FeCo3 in Pm-3m was studied in EAM (force field), where its volume equals 11.3 Å3/atom. Within GGA-PBE, ordered PbS0.4Se0.6 in R-3m (+1.5% uniaxial strain along [11-20], other dimensions held) is found to have a mean nearest-neighbor separation of 3.056 Å, a d_min(Pb–first shell) of 3.013 Å and a distance from Pb to its farthest first-shell neighbor of 3.119 Å. Within r2SCAN meta-GGA, MgZn3Se2Te2 in Pm is found to have a volume of 26.6 Å3/atom. AlB5N5P in P3m1 was studied in r2SCAN meta-GGA, where its near-Fermi-level density of states (DOS, window half-width ≈ 0.4 eV) equals 0.262 states/eV per atom. BeLiSb in P63mc was studied in PET-OMAD-S (machine-learned potential), where its lowest ω_opt(Γ) (< 0 if imaginary) equals 94.76 1/cm. ScAlGa2N4 in R3m (-0.8% biaxial strain in the (0001) plane) was studied in GGA-PBE, where its static dielectric constant ε_0 equals 46.4. WHfLi2O6 in R3 (+1.5% shear strain between [0001] and [1-100]) was studied in SevenNet-0 (machine-learned potential), where its E(ε) − E(0) equals 0.667 meV per atom and its σ_shear equals 1.280 GPa. Within GGA-PBE, PdK2C2 in P-3m1 (-2.25% biaxial strain in the (10-10) plane, other dimensions held) (remark: doubtful) is found to have a hole conductivity effective mass (directional harmonic mean) of 0.672 m_e. AlNaTe2 in I4/mcm (+4.5% uniaxial strain along [100]) was studied in PET-OMAD-S (machine-learned potential), where its volume equals 28.3 Å3/atom. rock-salt HfN in Fm-3m was studied in r2SCAN meta-GGA, where its elastic stiffness constant C44 equals 127.0 GPa, its Poisson's ratio (Voigt–Reuss–Hill average) equals 0.259, its aggregate compressional wave velocity V_P equals 6.090 km/s, its polycrystalline shear wave velocity equals 3.475 km/s and its elastic Debye temperature θ_D equals 509.8 K. In experiments on it, the C44 is 150 GPa (rock salt), the Poisson's ratio is 0.25 (cubic) and the Debye temperature is 421 K (calorimetric). scandium aluminate (ScAlO3) in R-3c was studied in PW91 (remark: doubtful: it includes the strain energy of another functional's geometry), where its heat of formation equals -3.31 eV per atom. Within PET-OMAD-S (machine-learned potential), ordered Ge0.625Si0.375 in P3m1 (-1% uniaxial strain along [11-20]) is found to have a volume of 21.5 Å3/atom. Within r2SCAN meta-GGA, Ti2ZrHfO8 in C222 (+3% uniaxial strain along [010]) (remark: doubtful) is found to have a hole conductivity effective mass (directional harmonic mean) of 3.328 m_e. Within optB88-vdW, Li4TaBiNb2O12 in R3 (-1.5% uniaxial strain along [0001]) is found to have an average electron effective mass of 2.38 m_e. Within SevenNet-l3i5 (machine-learned potential), Sr2RuSnO6 in P4/mmm is found to have a volume of 13.3 Å3/atom. Ti2NiCo3 in Amm2 was studied in GGA-PBEsol, where its near-Fermi-level density of states (DOS, window half-width ≈ 0.2 eV) equals 1.141 states/eV per atom.